reaction ZrCpCl2* → ZrCl2* + (Cp)* on Si-terminated ZrSi2(021) (axes c < a < b) by rev-vdW-DF2 (remark: close to its periodic image, so may depend on the cell's size; the barrier may be too low, as DFT didn't follow the whole path; a much lower path may exist) → length of the breaking Zr-C bond in the transition state 3.27 angstrom, rigid-slab imaginary frequency at the first-order saddle point, given as a positive number 28 cm^-1, q_ads(TS), net Bader charge -0.15 e, ZPE correction to E_a,fwd -0.06 eV